Calculated properties

Calculations on the reaction Ru(EtCp)2 → C14H17Ru* + H* (by C-H scission; Ru(EtCp)2 = bis(ethylcyclopentadienyl)ruthenium) at a full inhibitor layer of (dimethylamino)trimethylsilane (bound by SiMe3(NMe2) → SiC5H14N* + ½ H2; 2.0 per nm²) on bare Co(0001) (1.47 nm² cell, gas at 10 Pa) with transition-state theory on optB88-vdW//r²SCAN+rVV10 (remark: not checked against measurements; assumes that the H is carried off; the inhibitors move aside, over an unknown barrier; with estimated vibrations) yield a log10 of net reaction events per site per second at 150 °C, disregarding competing reactions of -0.8, a log10 of net reaction events per site per second at 250 °C, disregarding competing reactions of -0.9 and a log10 of net reaction events per site per second at 350 °C, disregarding competing reactions of -0.9.

Calculations on the etch step (*Si)SiH2F + HF(g) → *SiH + SiH2F2(g) (HF breaking the last Si-Si back bond) on Si(111) with one H bonded to every outermost Si atom (1.15 nm² surface cell) with r²SCAN+rVV10 yield a zero-point energy contribution to the activation energy from the adsorbed state of -0.11 eV, a ZPE correction to the transition-state energy (vs. separated reactants) of -0.04 eV, a ZPE correction to the adsorption energy before reaction of 0.06 eV and a zero-point correction to ΔE_r, non-interacting reactants to non-interacting products of 0.02 eV.